First-principles data

ZrW3Al2C2 (#156)
functional: DFT (PBEsol)
cell volume per atom: 14 Å³/atom

Ta2Mo3 (#166)
functional: DFT (PBE)
density of states within about 0.2 eV of the Fermi energy: 0.479 states/eV per atom

C15 YIr2 (Fd-3m)
functional: DFT-LDA
density of states within about 0.2 eV of the Fermi energy: 0.574 states/eV per atom

titanium monocarbide (TiC) (#225), cell parameters taken from ZrC
functional: optB88-vdW
density of states within about 0.2 eV of the Fermi energy: 0.180 states/eV per atom
mean Fermi velocity ⟨vF⟩: 5.178 10⁵ m/s

ordered Ge0.5Si0.5C (#160), (0001) biaxial strain, ε = +1.6%
functional: DFT (PBEsol)
bulk modulus B0: 161 GPa

CaGaC (P4/nmm)
functional: DFT (r2SCAN)
heat of formation: 0.3 eV/atom

NaYSe2 (#166)
functional: DFT (PBEsol)
lowest zone-center optical phonon frequency (negative if imaginary): 119.7 cm^-1
mean electronic dielectric constant ε∞: 6.211
coefficient of linear expansion at 300 K averaged over the three principal axes: 18.39 ×10⁻⁶ K⁻¹
CTE perpendicular to c at 300 K: 13.82 ×10⁻⁶ K⁻¹
CTE ∥ c at 300 K: 27.52 ×10⁻⁶ K⁻¹
heat-capacity-weighted average of the mode Grüneisen parameters at 300 K: 1.395

NaTaN2 (#166), (11-20) biaxial strain, ε = -1.6%
functional: DFT (r2SCAN)
lattice constant c: 16.61 Å
ρ: 8.322 g/cm3
mean NN distance: 2.175 Å
shortest N–neighbor distance in the first coordination shell: 2.087 Å
d_max from N to its first coordination shell: 2.106 Å
lattice strain perpendicular to the (11-20) planes: 0.489 %
measured: unstrained NaTaN2 (R-3m): a = 3.139, c = 16.925 Å